Simulation summary

crystal, space group, system, theory, remark, result
HfTiPd2W2, Imm2, +1.5% uniaxial strain along [010], PBEsol, -, wavenumber of the lowest-lying optical phonon at the Brillouin zone centre (negative if imaginary) -38.70 cm^-1
CdI2-type hafnium disulphide, -, (0001) plane strained biaxially by +1.5%, HSE06+D3(BJ), -, theoretical lowest direct bandgap 2.576 eV; E_strain 5.061 meV/atom; half-trace of the in-plane stress tensor (compression negative) 2.665 GPa
rhombohedral Cd3Be2SSe4, "R3m, no. 160", -, HISS, -, effective mass of electrons 0.20 m₀
tetragonal SiGe9, "I-4m2, no. 119", -, optPBE-vdW, -, volume 24 A^3/atom
Ga2Te2BrI, Cm, on the lattice of Al2Te2BrI, HSE06+D3, -, theoretical lowest direct bandgap 1.876 eV
Ti2Al, P63/mmc, -, MS2, -, density of states within about 0.2 eV of the Fermi energy 1.037 states/eV per atom
niobium germanium carbide MAX phase, "P63/mmc, no. 194", -, optB88-vdW, without LO-TO splitting, maximum zone-center phonon frequency (no LO-TO splitting) 608 cm^-1
CaPd2Sn, R-3m, "+4.5% uniaxial strain along [1-100], other dimensions held", r2SCAN, -, average nearest-neighbor distance 2.764 Å; shortest Sn–X distance (X in the first shell) 2.735 Å; distance from tin to the furthest atom in its first coordination sphere 2.820 Å
tetragonal TiWSi, "P4/nmm, no. 129", -, MS2, -, density of states within about 0.2 eV of the Fermi energy 0.670 states/eV per atom
Mg2CdZnO4, R-3m, -, PBEsol, -, static dielectric constant ε0 16
tetragonal NbNi, "P4/mmm, no. 123", at the lattice parameters of VNi, r2SCAN+SOC, -, density of states within about 0.2 eV of the Fermi energy 0.594 states/eV per atom; maximum local spin moment 0.005 Bohr magnetons
tetragonal MoPt2Ni, "P4/mmm, no. 123", -, SevenNet-l3i5 (machine-learned potential), -, wavenumber of the lowest-lying optical phonon at the Brillouin zone centre (negative if imaginary) 85.67 cm^-1
NbVRh4Sn2, Cmmm, -, LDA, not the ground state, density of states within about 0.4 eV of the Fermi energy 0.801 states/eV per atom; spin polarization near EF 35.05 %; maximum local spin moment 1.436 Bohr magnetons
orthorhombic nickel monosilicide, "Pnma, no. 62", -, WC, -, density of states within about 0.2 eV of the Fermi energy 0.273 states/eV per atom
monoclinic La2HfO5, "C2/c, no. 15", -, PBEsol, -, formation enthalpy -3.5 eV atom⁻¹
Al3PSb2, I-4m2, -, HSE12s, -, theoretical lowest direct bandgap 1.446 eV
La2Te3, R-3c, -, PET-MAD-S 1.6 (machine-learned potential), without LO-TO splitting, maximum zone-center phonon frequency (no LO-TO splitting) 143 cm^-1
CdCN2, R-3m, -, HSE06, -, theoretical band gap 3.6 eV
trigonal GaAl3As2Sb2, "P3m1, no. 156", -, HSE06, -, volume 26 A^3/atom
monoclinic Zn3Ag5Al4, "Cm, no. 8", -, SevenNet-l3i5 (machine-learned potential), doubtful: the cell and its end members may not have kept one structure, "energy of mixing ΔE_mix (reference states: Ag2Al and Zn2Al, both in space group Cmcm) -18.54 meV/atom"
Ca3ZnN2O, P4/mmm, -, WC, -, volume 15 A^3/atom
hexagonal TaTiSi, "P-62m, no. 189", at the lattice parameters of ZrTiSi, rev-vdW-DF2, -, density of states within about 0.2 eV of the Fermi energy 0.962 states/eV per atom
Mg6In2N, P4/mmm, -, PBEsol, -, ρ(300 K) 13 μΩ cm
trigonal AuAgCl6, "P312, no. 149", -, r2SCAN, doubtful: the gap is so narrow that the bands may be inverted, hole effective mass mh* harmonically averaged over directions 0.875 m₀